Computed values

- tetragonal NbNi₂Ir (space group P4/mmm, no. 123): r²SCAN ⟨q_Bader⟩(Nb) 1.44 e, ⟨q_Bader⟩(Ni) -0.19 e, ⟨q_Bader⟩(Ir) -1.05 e
- tetragonal FePd₆Ga (space group P4/mmm, no. 123): r²SCAN ⟨q_Bader⟩(Fe) 0.86 e, ⟨q_Bader⟩(Pd) -0.26 e, ⟨q_Bader⟩(Ga) 0.68 e
- hexagonal Ti₃C₂Bi (space group P6₃/mmc, no. 194): r²SCAN ⟨q_Bader⟩(Ti) 1.59 e, ⟨q_Bader⟩(C) -2.01 e, ⟨q_Bader⟩(Bi) -0.75 e
- tetragonal YScCuAg (space group P4mm, no. 99): r²SCAN ⟨q_Bader⟩(Y) 1.52 e, ⟨q_Bader⟩(Sc) 1.51 e, ⟨q_Bader⟩(Cu) -1.56 e, ⟨q_Bader⟩(Ag) -1.47 e
- Sc5O (space group C2/c): r²SCAN ⟨q_Bader⟩(Sc) 0.41 e, ⟨q_Bader⟩(O) -1.62 e
- monoclinic nickel niobate (NiNb₂O₆) (space group C2/m, no. 12): r2SCAN+U ⟨q_Bader⟩(Ni) 1.40 e, ⟨q_Bader⟩(Nb) 2.89 e, ⟨q_Bader⟩(O) -1.20 e
- rhombohedral KOs(PO₄)₂ (space group R-3, no. 148): r²SCAN ⟨q_Bader⟩(K) 0.91 e, ⟨q_Bader⟩(Os) 2.54 e, ⟨q_Bader⟩(P) 3.87 e, ⟨q_Bader⟩(O) -1.40 e
- HfZr4 (space group Imma): r²SCAN ⟨q_Bader⟩(Hf) -0.16 e, ⟨q_Bader⟩(Zr) 0.04 e
- tetragonal SrCuF₄ (space group I4₁/a, no. 88): r2SCAN+U ⟨q_Bader⟩(Sr) 1.73 e, ⟨q_Bader⟩(Cu) 1.41 e, ⟨q_Bader⟩(F) -0.79 e
- orthorhombic Fe₃Ta₂Se₈ (space group Pbam, no. 55): r²SCAN ⟨q_Bader⟩(Fe) 0.67 e, ⟨q_Bader⟩(Ta) 1.70 e, ⟨q_Bader⟩(Se) -0.68 e
- monoclinic BaSr₇Mo₈O₂₄ (space group P2, no. 3): r2SCAN+U ⟨q_Bader⟩(Ba) 1.56 e, ⟨q_Bader⟩(Sr) 1.64 e, ⟨q_Bader⟩(Mo) 2.33 e, ⟨q_Bader⟩(O) -1.32 e
- BaPd2In9 (space group P6/mmm): r²SCAN ⟨q_Bader⟩(Ba) 1.28 e, ⟨q_Bader⟩(Pd) -0.87 e, ⟨q_Bader⟩(In) 0.05 e
- orthorhombic LaCoSn₂ (space group Pnma, no. 62): r²SCAN ⟨q_Bader⟩(La) 1.49 e, ⟨q_Bader⟩(Co) -0.40 e, ⟨q_Bader⟩(Sn) -0.55 e
- orthorhombic Ni₂IrCu (space group Cmmm, no. 65): r²SCAN ⟨q_Bader⟩(Ni) 0.15 e, ⟨q_Bader⟩(Ir) -0.48 e, ⟨q_Bader⟩(Cu) 0.18 e
- tetragonal Ba₅Bi₂OS (space group P4/mmm, no. 123): r2SCAN+rVV10 ⟨q_Bader⟩(Ba) 1.33 e, ⟨q_Bader⟩(Bi) -1.84 e, ⟨q_Bader⟩(O) -1.48 e, ⟨q_Bader⟩(S) -1.52 e
- monoclinic Li₄FeAlO₆ (space group C2, no. 5): r2SCAN+U ⟨q_Bader⟩(Li) 0.90 e, ⟨q_Bader⟩(Fe) 1.98 e, ⟨q_Bader⟩(Al) 2.58 e, ⟨q_Bader⟩(O) -1.36 e